DFT results

Formula  Symmetry  System  Functional  Specific surface energy [J/m²]
Ba6Bi3O  Cmc21  (021) surface  r2SCAN+rVV10  0.47
(11-3)-oriented ordered ZnTe0.5S0.5 surface  Cm, No. 8  -  r2SCAN+rVV10  0.49
Be4TeO7  F-43m  (110) surface  DFT (r2SCAN)  1.28
(101)-oriented L-Mg2NF surface  -  -  DFT (r2SCAN)  1.07
(100)-oriented MgMnFe surface  Amm2, No. 38  -  DFT (r2SCAN)  1.63
(102)-oriented GdIr2Si2 surface  P4/nmm, No. 129  -  r2SCAN+rVV10  2.16
(100)-oriented NaAuO2 surface  Cmcm, No. 63  -  r2SCAN+rVV10  0.41
(01-12)-oriented In2BiTe surface  R-3m, No. 166  -  r2SCAN+rVV10  0.61
(101)-oriented YTa2N4 surface  Pnma, No. 62  -  DFT (r2SCAN)  1.74
(010)-oriented double perovskite La2MgTiO6 surface  -  -  DFT (r2SCAN)  1.26
(111)-oriented Sr4SnN4 surface  C2/c, No. 15  -  DFT (r2SCAN)  0.82
(101)-oriented CuGaSnS4 surface  I-4, No. 82  -  DFT (r2SCAN)  0.51
(10-1)-oriented Ta11W5 surface  Pm, No. 6  -  r2SCAN+rVV10  3.17
CuPt-ordered InGaSb2  R3m  (11-26) surface  DFT (r2SCAN)  0.56
SrY2Se4  Pnma  (101) surface  r2SCAN+rVV10  0.80
(10-11)-oriented wurtsalt ZnZrN2 surface  -  -  DFT (r2SCAN)  1.41